compound; symmetry; case; theory; calculated band gap [eV]
AgCuNiBi; No. 216; -; r²SCAN; 0.00
ordered W0.5Mo0.5N; No. 25; +1.5% biaxial strain in the (010) plane; GGA-PBE; 0.00